Simulation summary

[r²SCAN] •Ge(Ge)_3 with added F near the interface between nitrided GeO2 and Ge(001), 0.9 angstroms inside the germanium from interface 2 (remark: one site in one model; the site was built around H, so may be tight; a lower structure may be missing; not checked against measurements): defect binding energy (positive if binding is favorable) relative to F_i placed 7.0 Å inside the Ge, with the Fermi energy at the VBM of Ge = 1.66 eV, E_bind w.r.t. interstitial F lying 7.0 Å into the Ge (mid-gap Fermi energy in Ge, positive for exothermic binding) = 1.39 eV, energy released on capture of an interstitial F atom from 7.0 Å inside the Ge (EC − EF = 0 in Ge) = 1.13 eV